Task: estimate the r²SCAN result for O-site Cl (ClO) in cubic In2O3 (in the q = +1 charge state).
Answer: distance from Cl to In (the 4th nearest In) 2.65 Å and stretching force constant between Cl and In (the 4th nearest In) 2.7 eV/Å²